First-principles data

EV93 gives Li2SrGeSe2S2 (Fmm2) a reciprocal of the direction-averaged inverse hole effective mass of 0.849 m_0. DFT (LDA) predicts that CsAcS2 (P63/mmc) has a reciprocal of the direction-averaged inverse hole effective mass of 1.089 m_0, a VRH shear modulus G of 20.22 GPa, an E_VRH of 52.07 GPa, a C11 of 70.89 GPa and a C12 of 29.73 GPa. DFT-PBEsol predicts that GaAl2SbP2 (Cm) (remark: doubtful) has a reciprocal of the direction-averaged inverse hole effective mass of 0.387 m_0. TASK gives KNaMgSiS4 (I222) a reciprocal of the direction-averaged inverse hole effective mass of 1.326 m_0. MS1 predicts that ScPbIO6 (P312) has a reciprocal of the direction-averaged inverse hole effective mass of 0.662 m_0. TASK predicts that ordered Mg0.25Hg0.25Zn0.5Te (P3m1) has a reciprocal of the direction-averaged inverse hole effective mass of 0.304 m_0. rSCAN gives NaGaGe (P63/mmc) (remark: doubtful) a reciprocal of the direction-averaged inverse hole effective mass of 0.102 m_0. DFT-r2SCAN predicts that LiCu2VS4 (P-42m) (remark: doubtful) has a reciprocal of the direction-averaged inverse hole effective mass of 0.845 m_0. DFT-r2SCAN gives K4H2SeSI2 (Pm) a reciprocal of the direction-averaged inverse hole effective mass of 1.688 m_0, a highest zone-center phonon frequency of the computed cell of 2645 cm^-1 and a ΔH_mix relative to K2HSI (P21/m) and K2HSeI (P21/m) of 1.325 meV per atom. DFT-PBEsol predicts that SrMgSe2 (R3m) has a reciprocal of the direction-averaged inverse hole effective mass of 0.339 m_0, a VRH shear modulus G of 29.12 GPa, an E_VRH of 73.78 GPa, a C11 of 86.50 GPa and a C12 of 37.95 GPa. N12 predicts that MgGeN2 (R-3m) has a reciprocal of the direction-averaged inverse hole effective mass of 0.716 m_0. TASK predicts that ordered CsGeBr0.5Cl2.5 (Cm) has a reciprocal of the direction-averaged inverse hole effective mass of 1.076 m_0.